Simulation summary

Q: What does RPBE on r²SCAN+rVV10 geometries give for a wurtzite Al0.67Sc0.33N(0001) film sandwiched between two Mo(110) electrodes under short-circuit boundary conditions (8 cation planes thick, ordered alloy with zigzag chains of the rarer cation, bcc Mo strained to fit the film, abrupt single-domain model, with Nb in place of the metal of the electrode's first plane at its top interface, polarized away from the top interface) (remark: not checked against measurements)?
A: The out-of-plane electric field in the film (negative if it opposes the polarization) is 4.1 MV/cm.

Task: estimate the B3LYP-D4/C-PCM result for the aqueous cleavage of the Si-C bond of SiF3-CH2SiH3 (a cluster model of SiC or SiCO) by water (helped by NH3) (3 additional explicit water molecules, 1 M etchant, associative mechanism) (remark: this method missed its lab check).
Answer: Gibbs energy rise at 25 °C (between the two points that set ωB97M-V's barrier) 150.9 kJ/mol